Computed values

LAK on r2SCAN geometries run on amorphous InGaZnO4 of low density (4.75 g/cm³), In atom (bonded to 5 O and 1 H; to 6 O without the defect; 2.34 Å from the defect) at an O vacancy holding one H (charge +1; as H on metal; the missing O was bonded to 1 In, 2 Ga and 1 Zn; nearest metals Ga at 1.9 Å, Ga at 2.2 Å, In at 2.3 Å, Zn at 2.5 Å and Ga at 3.0 Å) (remark: such values missed their lab check, which had only other elements; a learned potential made the glass; the sign means little, as η is near 1) finished: ¹¹⁵In NQCC (C_Q) = 198 MHz